DFT results

| compound | system | functional | remark | shortest Ga–As bond [Å] | distance from Ga to its farthest bonded As neighbor [Å] | distance from Ga to the nearest O atom of the adsorbate [Å] | Ga-O bond length to adsorbate (max) [Å] |
|---|---|---|---|---|---|---|---|
| clean In₀.₅Ga₀.₅As(110) | surface Ga atom (bonded to 3 As, and to 2 O of the adsorbate; 2.1 Å below the adsorbate-free surface's top heavy atom) beside reacted O3 (split into O2 (on As and Ga) and O (on As and Ga)), at a coverage of 0.69/nm² | r2SCAN+rVV10 | the alloy is an ordered stand-in; other products may be lower | 2.47 | 2.58 | 1.95 | 2.11 |